rev-vdW-DF2//r2SCAN+rVV10 predicts that the etch step (*Si)2(*SiH)Si(OH) + H2O(g) + H2O(g) → (*Si)(*SiH)Si(OH)2 + *SiH + H2O(g) (H2O breaking the Si-Si back bond, with a second H2O as the proton's relay) on Si(100)-(2×1) with mixed OH/H termination, one OH and one H on every dimer, all OH on a common side of the row (1.18 nm² slab cell) (remark: r2SCAN+rVV10 missed its lab check on barriers; a higher saddle may lie on the way) has an activation barrier (from the adsorbed state) of 1.70 eV, a transition-state energy (relative to the separated reactants) of 0.43 eV and a reverse barrier (from the adsorbed products) of 1.26 eV.

r²SCAN predicts that an O atom (neighbours Zn at 1.95 Å (which has 4 O), In at 2.05 Å (5 O), In at 2.07 Å (5 O)) in low-density amorphous InGaZnO4 (5.24 g/cm³) (quenched structure 1, no defects) (remark: not checked against measurements; a learned potential made the glass) has an initial-state O 1s binding-energy shift (relative to its element's mean in the defect-free film) of -0.47 eV.